Task: estimate the DFT (r2SCAN) result for rhombohedral NdO2Rb (space group R-3m) (for T = 600 K).
Answer: median heat-carrier MFP 5.4 nm, median vg (heat carriers) 2.5 km s⁻¹ and κ-weighted median phonon relaxation time 2.9 ps

Q: What does hybrid DFT (HSE06) give for free holes in trigonal Bi2Li3Tb (space group P-3m1)?
A: The maximum power factor per unit relaxation time (PF/τ) for Seebeck magnitudes ≥ 100 μV/K at 300 K is 3.6 ×10¹⁰ W/(m K² s).